compound; theory; result
Ga0.1875In0.8125As–Al0.625Ga0.375As0.4375Sb0.5625 heterointerface (substrate: In0.75Al0.25As(001)); HSE06 with spin–orbit coupling; "ΔEc (Al0.625Ga0.375As0.4375Sb0.5625 relative to Ga0.1875In0.8125As) 1.15 eV; ΔEv (Ga0.1875In0.8125As relative to Al0.625Ga0.375As0.4375Sb0.5625) -0.157 eV; calculated bandgap of Ga0.1875In0.8125As 0.406 eV; calculated bandgap of Al0.625Ga0.375As0.4375Sb0.5625 1.40 eV"
Zn0.875Mg0.125O–ZnO heterointerface (substrate: Cd0.25Zn0.75O(0001)); HSE06 with spin–orbit coupling; "ΔEc (ZnO relative to Zn0.875Mg0.125O) -0.180 eV; calculated bandgap of Zn0.875Mg0.125O 2.75 eV; calculated bandgap of ZnO 2.47 eV"